LaNb₂Al₄ intermetallic in #139 | SCAN+rVV10 | density of states within about 0.4 eV of the Fermi level: 0.688 states/eV per atom
potassium molybdenum sulfide (KMo₆S₈) in #148, C_S defect (3-fold site), 1/16 substitution | r²SCAN+D3(BJ)-ATM+SOC | density of states within about 0.4 eV of the Fermi level: 0.475 states/eV per atom
MnIr₂Al₃ intermetallic in #123 | r2SCAN | density of states within about 0.4 eV of the Fermi level: 0.301 states/eV per atom | spin polarisation near the Fermi level: -19.25 % | largest spin moment on one atom: 3.026 μB
rock-salt TaC in Fm-3m, Fe substituting for Ta, 1 in 16 | PBEsol | density of states within about 0.4 eV of the Fermi level: 0.382 states/eV per atom | spin polarisation near the Fermi level: 3.42 % | largest spin moment on one atom: 2.439 μB